## HfS₂ (P-3m1) with Ta replacing 4.17% of the Hf atoms, i.e. 6.2×10²⁰ Ta atoms per cm³, bulk layered crystal, periodic array of neutral dopants, at the undoped r2SCAN+rVV10 lattice, site symmetry -3m, no spin-orbit coupling
LAK on r²SCAN+rVV10 geometries results
remark: not checked against measurements; another form is close in energy, and other methods may prefer it
computed mean energy of the majority-spin Ta d level in the gap (above the valence band edge): 1.24 eV
computed bottom of the majority-spin Ta d level in the gap (above the valence band edge): 1.14 eV
computed top of the majority-spin Ta d level in the gap (above the valence band edge): 1.27 eV
filling of the majority-spin Ta d level in the gap: 100 %
share on Ta of the majority-spin Ta d level in the gap: 51 %